r²SCAN on HSE06 geometries run on alpha-Al2O3 in R-3c, F on O's site next to a vacancy of Al, charge 0, spin 1, about C1 symmetry, nucleus: O with 4 Al at 1.86 to 2.07 Å, 2.28 Å from the atom with the most spin (remark: in a test radical the isotropic part was over 25% off the all-electron value) finished: isotropic ¹⁷O hyperfine coupling a = -19.2 MHz, axial ¹⁷O hyperfine coupling b (A∥ = a + 2b) = -12.7 MHz
hybrid DFT (HSE06) run on InGaZnO4 in P2/m, N at the O position, Ga and Zn ordered in rows, charge 0, spin 1/2, on the O site with 2 Ga and 2 Zn at a mean 2.03 Å, about Cs symmetry, nucleus: O with 2 Ga at 1.88 to 2.20 Å and 2 Zn at 1.97 to 1.98 Å, 2.77 Å from the atom with the most spin, mean of 2 alike finished: isotropic ¹⁷O hyperfine coupling a = -15.1 MHz, axial ¹⁷O hyperfine coupling b (A∥ = a + 2b) = -6.00 MHz, quadrupole coupling eQVzz/h of ¹⁷O = 2.84 MHz, field-gradient asymmetry η = 0.86, net spin on the atom (in its Voronoi cell) = 0.032 electrons, net s spin on the atom (in its PAW sphere) = 0.002 electrons
DD-PBE0 on HSE06 geometries run on α-quartz SiO2, complex formed by P at the Si position and C at the O position, charge +1, spin 1, about C1 symmetry, nucleus: O with 1 P at 1.53 Å and 1 Si at 1.68 Å, 2.65 Å from the atom with the most spin finished: isotropic ¹⁷O hyperfine coupling a = -2.62 MHz, axial ¹⁷O hyperfine coupling b (A∥ = a + 2b) = -2.39 MHz, quadrupole coupling eQVzz/h of ¹⁷O = -7.25 MHz, net spin on the atom (in its Voronoi cell) = 0.032 electrons
hybrid DFT (HSE06) run on monoclinic HfO2 in P21/c, Al on Hf's site next to N on O's site, charge +1, spin 1/2, on the O site with 3 Hf at a mean 2.08 Å, about C1 symmetry, nucleus: O with 3 Hf at 2.06 to 2.11 Å, 2.62 Å from the atom with the most spin (remark: this charge is never the stable one) finished: isotropic ¹⁷O hyperfine coupling a = -6.07 MHz, axial ¹⁷O hyperfine coupling b (A∥ = a + 2b) = -2.83 MHz, quadrupole coupling eQVzz/h of ¹⁷O = 1.09 MHz, field-gradient asymmetry η = 0.88, net spin on the atom (in its Voronoi cell) = 0.015 electrons, net s spin on the atom (in its PAW sphere) = 0.001 electrons